Simulation summary

Crystal	Symmetry	Case	Functional	Remark	Result	experimental value
MgSe	P63/mmc	-	HSE06 with spin-orbit coupling where it matters, over all directions	-	conduction-band effective mass 0.42 m₀	-
Na6LaSb3	Immm	-	HSE	-	cell volume per atom 28.6 A^3/atom	-
monoclinic Dy2O3	C2/m	-	r²SCAN+rVV10	4f moments left out	net magnetization 0.00 Bohr magnetons per atom	-
CoGa2S4	I-4	-	HSE	-	calculated direct gap E_g^dir 3.25 eV	-
Zr3NbNi2	Fd-3m	-	r²SCAN	-	formation energy -0.20 eV per atom	-
LaMoN3	R3c	-	r²SCAN	-	formation energy -1.10 eV per atom	-
MoO2F	P4/mmm	-	r²SCAN	-	site magnetic moment (max.) 0.48 Bohr magnetons; μ_0M 0.00 T; magnitude of the spin polarisation P at the Fermi energy 0.00 %; E(lowest non-FM order) − E(FM) -20 meV per magnetic atom	-
SrPbLuTaO6	P21	-	Meep, on r²SCAN with the gap of HSE06	-	extinction ratio of the wire-grid polariser at a wavelength of 193 nm 36.6 dB; pass-axis transmittance of the wire grid at 193 nm 22 %	-
Cu12Al17	I-43m	wavelength: 1240, thickness: 10	r²SCAN	-	smallest eigenvalue of the plasma frequency tensor 5.59 eV; principal plasma energy ratio ħω_p,mid/ħω_p,max 1; reflectance at 1240 nm 84 %; Q_LSP (−ε′/ε″) at 1240 nm 0.87; color coordinate L* 89; colour coordinate a* 0.00	-
MgSnAsP	Cc	-	r²SCAN	-	mass per unit volume 3.93 g/cc; signed distance to the hull of all other phases (positive above) 2 meV atom⁻¹; cohesive energy of the solid 3.22 eV per atom	-
IrSCl	P63mc	-	HSE	-	average in-plane hole effective mass (HSE06) 1.47 m₀	-
Sb4As2Te3	P-3m1	-	r²SCAN+D4	-	⟨ε_2^inter⟩ (λ = 800–2500 nm) 42.5	-
zincblende CuH	-	-	HSE06+D3	-	formation energy 0.08 eV per atom	CuH (P63mc): formation enthalpy 5.1 kcal/mol (298 K)
CsAg3Hg2SnAs4Se12	C2	temperature: 300	r²SCAN+rVV10	-	c-axis phonon thermal conductivity κ_ph at T = 300 K (Boltzmann transport equation, r²SCAN meta-GGA) 0.28 W/(m K)	-
Sb2O3	P212121	-	a symmetry test for polarity (on r²SCAN's structure)	-	intrinsic coercive field 0 MV/cm	-
3R-CuRhO2	-	temperature: 300	Boltzmann equation in PET-MAD, on a structure that the potential relaxed and DFT didn't	-	average phonon thermal conductivity at 300 K from Boltzmann transport with an ML potential 46.82 W/(m K); largest eigenvalue of the κ_l tensor at 300 K (MLIP + BTE) 49.82 W/(m K); Boltzmann-transport lattice thermal conductivity κ_l along the poorest-conducting direction at 300 K from a machine-learned force field 45.33 W/(m K); κ_L,max/κ_L,min at 300 K (MLIP, BTE) 1.10; isotropic average of κ_l at 300 K in the absence of isotopic disorder (MLFF-based Boltzmann transport calculation) 47.83 W/(m K); mode-averaged relative phonon linewidth ⟨Γ/ω⟩ (MLFF + BTE, 300 K) 2.88 %	-
HfNb2S9	P21/m	no spin	vdW-DF-cx	-	mass per unit volume 4.97 g/cc; density of states at the Fermi level 0.222 per eV per atom	-
GdMnCu4	Cmmm	(010) surface	r²SCAN	-	surface energy σ 1.49 J m⁻²	-
Zr3SnO8	Pmmm	-	r²SCAN	-	conduction-band effective mass 0.46 m₀	-
TeSeO4	Pbam	-	r²SCAN+rVV10	-	mass per unit volume 5.08 g/cc; signed distance to the hull of all other phases (positive above) 26 meV atom⁻¹; cohesive energy of the solid 3.67 eV per atom	TeSeO4 (Cc): density 4.927 g/cm³ (X-ray diffraction)
HfTi3TaN5	Cm	-	r²SCAN	-	mass per unit volume 9.32 g/cc; signed distance to the hull of all other phases (positive above) 69 meV atom⁻¹; cohesive energy of the solid 6.98 eV per atom; density of states at the Fermi level 0.35 per eV per atom	-
TiNb4V3O10	C2/c	-	r²SCAN+U	-	elastic shear modulus 128 GPa; modulus of elasticity 313 GPa	-
Bi3Ir8Sb5Se5S3	R3	-	r²SCAN	-	mass per unit volume 11.28 g/cc; signed distance to the hull of all other phases (positive above) 19 meV atom⁻¹; cohesive energy of the solid 4.53 eV per atom	-
Be2Ti3O8	C2/m	-	r²SCANh	without LO-TO splitting	highest-frequency Γ mode without LO–TO splitting 750 cm-1	-
YScO2(O2)	Cm	-	r²SCAN+rVV10	-	cell volume per atom 11.6 A^3/atom	-
ScAuSi	F-43m	-	r²SCAN with the gap of HSE06, with independent particles	-	film extinction coefficient at 365 nm 3.04; n_film(365 nm) 3.38	-
NaCl-type ScAs	-	-	r²SCAN	-	mass per unit volume 4.85 g/cc; signed distance to the hull of all other phases (positive above) -408 meV atom⁻¹; cohesive energy of the solid 5.04 eV per atom; density of states at the Fermi level 0.11 per eV per atom	cohesive energy 945 kJ/mol (heats of formation)
Lu2SbSe	R-3m	-	r²SCAN+rVV10	-	net magnetization 0.00 Bohr magnetons per atom	-
GeNb2Te4	P21/c	-	HSE	-	calculated direct gap E_g^dir 0.48 eV	-
AuAsTe	C2/c	-	HSE	-	calculated band-gap energy 0.62 eV	-
K4Ca(CN2)3	R-3m	temperature: 300	HSE	-	lattice contribution to the thermal conductivity at 300 K, maximum over all directions (Boltzmann transport, HSE06) 1.17 W/(m K); direction-averaged LTC in the isotopically pure limit at 300 K (phonon BTE at the HSE06 level) 1.17 W/(m K); 4ph share of the total scattering rate of heat-carrying phonons at 300 K (HSE06 phonon BTE) 34.0 %; phonon MFP at 50% of cumulative κ_L at 300 K from the HSE06 Boltzmann transport equation 3.1 nm; κ_L along a at 300 K (HSE06, BTE) 1.16 W/(m K); HSE06 phonon thermal conductivity in the b direction at 300 K from Boltzmann transport theory 1.16 W/(m K)	-
Sr3Ti2Si(BO3)6	P-1	-	r²SCAN	-	cell volume per atom 10.9 A^3/atom	-